DFT results

La5Cu4As4O4Cl2 in I4/mmm, r2SCAN structure
functional: PBEsol + Boltzmann transport with a constant mean free path
remark: not checked against measurements
transverse orbital magnetoresistance Δρ/ρ (averaged over three axes, with field times mean free path at 100 T nm): 2.9 %
transverse orbital magnetoresistance Δρ/ρ (averaged over three axes, with field times mean free path at 1000 T nm): 140 %
longitudinal orbital magnetoresistance Δρ/ρ (averaged over three axes, with field times mean free path at 100 T nm): 2.1 %
longitudinal orbital magnetoresistance Δρ/ρ (averaged over three axes, with field times mean free path at 1000 T nm): 18 %